We ran DFT (LDA) on (La, V) co-doped monoclinic ZrO₂ (P21/c) with 3.12% La and 3.12% V on the cation sites (zero pressure, one Zr₃₀LaVO₆₄ SQS) (remark: not checked against measurements) and found that its energy difference from the polar Pca2_1 phase, E − E(Pca2_1) is -27.8 meV per formula unit.
We ran DFT-r2SCAN on Ti₂AlN (P6₃/mmc) (MAX phase, (0001)[1-100] shear, other stresses relaxed) (remark: not checked against measurements) and found that its γ_eng at τ_peak is 12.2 %.
When Li_i at the Si-terminated core of the Lomer dislocation in carborundum (F-43m) (Burgers vector 1/2⟨110⟩, line along ⟨110⟩, glide plane (001), core structure: 5/7 ring, one defect per 12.3 Å of line) is calculated with dielectric-dependent r2SCAN hybrid on r2SCAN geometries (remark: the same calculation in r2SCAN missed its lab check in Si; the crystal between the cell's cores is strongly sheared), the dislocation binding energy of the defect with charge +1, positive if attractive is 1.65 eV.
When the band of the bend of NH bonded to three Al (the 3rd highest in wavenumber of 3 such; 2 modes per cell) at the reacting site after the step N-H* + N-Hf(NH2)3* → (N)2Hf(NH2)2* + NH3 (earlier: HfCl4 binds at N-H and loses Cl as HCl, then NH3 replaces the grafted group's Cl with NH2, releasing HCl (three times)) on AlN(10-10) surface with each top-layer Al capped by one NH₂ and each top-layer N by one H (0.9 nm² per periodic cell) is calculated with DFT-PBEsol (remark: not checked against measurements; the product may have lower forms), the infrared intensity I⊥ (per cell, field perpendicular to the surface plane) is 41 km/mol.